DFT results

According to r²SCAN, cubic Ca1 K4 O12 Pu3 (space group Im3̄m) has a net magnetization of 0.23 T. At the r²SCAN+rVV10 level, monoclinic Bi3 Ca8 Sb3 (space group C2) shows an elastic stiffness constant C11 of 66.2 GPa, an elastic stiffness constant C12 of 21.9 GPa, an elastic stiffness constant C13 of 34.5 GPa, an elastic stiffness constant C22 of 79.5 GPa, an elastic stiffness constant C23 of 22.5 GPa and an elastic stiffness constant C33 of 63.3 GPa. At the r²SCAN+rVV10 level, monoclinic N1 S1 Sb1 (space group P2₁/c) shows an elastic stiffness constant C46 of -1.1 GPa. According to r²SCAN+rVV10, zinc-blende MgTe has a theoretical volume deformation potential of the minimum direct band gap of -4.84 eV and a bulk modulus of elasticity of 38.6 GPa.